DFT results

| Crystal | Symmetry | System | Method | Remark | Result |
|---|---|---|---|---|---|
| (110) Gd8AgGa7O24 surface | P21/c | - | r²SCAN | may be polar | E_surf 1.4 J m⁻² |
| Cs8(N3)7(OH) | Pmm2 | - | r²SCAN | - | shear modulus 4 GPa; modulus of elasticity 10 GPa |
| (31-1) Zr2W2C3 surface | C2/m | sites: 2 | the study of adsorption in the RPA (on RPBE's orbitals and structures) | - | RPA energy of atop CO relative to its most stable non-atop site 0.09 eV |
| LiLa2YTa2O8F4 | C2/c | - | r²SCAN | - | net magnetic moment μ 0.0 μ_B/atom |
| Ni3CdB2 | P6222 | - | r²SCAN | - | V/N 10 Å^3/atom |
| ZnAl2SnAs4 | I-4 | - | r2SCAN+rVV10 | - | net magnetic moment μ 0.0 μ_B/atom |
| (10-17) HfZr2WC4 surface | R-3m | - | r²SCAN | perhaps lowered by a distortion | E_surf 2.5 J m⁻² |
| Rb3Bi2(PO4)3 | C2/c | - | r²SCAN | - | self-trapping energy of the electron polaron 1.27 eV; depth of the electron polaron state below the conduction band minimum 2.86 eV; electron self-trapping energy at a metal or metalloid site 1.27 eV |
| NaBaAgSiO4 | P213 | - | HSE | - | calculated Eg 3.6 eV |
| (001) Sc2ZrTaReOs3 surface | Pmm2 | - | r²SCAN | - | E_surf 2.7 J m⁻² |
| LaCo4B | P6/mmm | compare: mixture | PBEsol against the same mixture relaxed again | - | PBEsol energy relative to the mixture of competing phases 10 meV per atom |
| W35C36 | Cm | (111) surface | r²SCAN | - | E_surf 3.6 J m⁻² |
| Mg4CdS5 | I-4m2 | - | r²SCAN | - | V/N 23 Å^3/atom |
| LiGeB6 | Cmce | - | DD-r2SCANH with spin-orbit coupling | - | calculated Eg 2.8 eV |
| ZrNTe | R-3m | - | r²SCAN | - | density 6.03 g/cm³; decomposition energy (negative if stable) 52 meV per atom; cohesive energy of the solid 5.57 eV per atom; total DOS at the Fermi energy 0.41 per eV per atom |
| Tl2MoO6 | I41/acd | - | r²SCAN | - | ΔEf -1.3 eV per atom |
| Mg4As2Te | Fd-3m | - | r²SCAN | - | shear modulus 25 GPa; modulus of elasticity 65 GPa |
| Li4Sb | I4/m | - | r2SCAN+rVV10 | - | V/N 18 Å^3/atom |
| scheelite-type BaWO4 | I41/a | - | r²SCAN | - | average surface energy γ_avg of the Wulff particle 0.52 J m⁻²; fractional area of the dominant set of symmetry-equivalent faces on the Wulff polyhedron 44 %; flatness of the crystal's equilibrium form 1.18; equilibrium crystal shape (ECS) elongation 1; Wadell sphericity of the Wulff polyhedron 0.93; E_f of a 5 nm nanoparticle -2.805 eV per atom |
| Li5BeVSiO8 | P-42m | neutral v_O defect, O-rich conditions | r²SCAN | - | E_form 5.7 eV |
| Ti4WC5 | P63/mmc | - | r²SCAN | - | density 7.14 g/cm³; decomposition energy (negative if stable) 6 meV per atom; cohesive energy of the solid 7.32 eV per atom; total DOS at the Fermi energy 0.11 per eV per atom |
| MoOsIr2 | Cmcm | - | r²SCAN | - | bulk modulus B 375 GPa |
| tetragonal Sr8Fe8O23 | - | - | r²SCAN | the magnetic order is undecided | maximum magnetic moment on an individual atom 3.70 Bohr magnetons; magnetization 0.41 T; abs((N_↑ − N_↓)/(N_↑ + N_↓)) at EF 74 %; energy of the lowest non-ferromagnetic order relative to the ferromagnetic state -48 meV per magnetic atom |
| (001) Ta8W7Au6 surface | Fmmm | - | the study of adsorption in HSE06 (starting from r2SCAN's structures) | - | HSE06 ΔE_ads(H) -0.12 eV |
| Mn3Co8Si5 | Pm-3m | - | r²SCAN | - | V/N 11 Å^3/atom |
| antiperovskite Nd3SnN | - | - | r²SCAN | 4f moments left out | net magnetic moment μ 0.0 μ_B/atom |
| Ga(NO2)3 | R-3c | - | r²SCAN | - | ΔEf -0.4 eV per atom |
| CaCoGa5 | P4/mmm | - | r²SCAN | - | shear modulus 54 GPa; modulus of elasticity 132 GPa |
| (001) In5Bi3O surface | I4/mcm | - | PET-MAD, on structures that it relaxed and DFT didn't | on the In side of (001), O next to In, H to O | dissociation barrier of adsorbed H2O (MLIP, on MLIP-relaxed structures) 0.01 eV; machine-learned force field (MLFF) energy of side-by-side H2O dissociation products at MLFF-optimized geometries -0.35 eV |
| GaGeS | R-3m | - | optB86b-vdW | - | ΔEf -0.4 eV per atom |
| InHf2GeTe2 | P63/mmc | - | r2SCAN+rVV10 | - | V/N 28 Å^3/atom |
| (100) W2MoCl6 surface | Cmce | - | r2SCAN+rVV10 | - | E_surf 0.1 J m⁻² |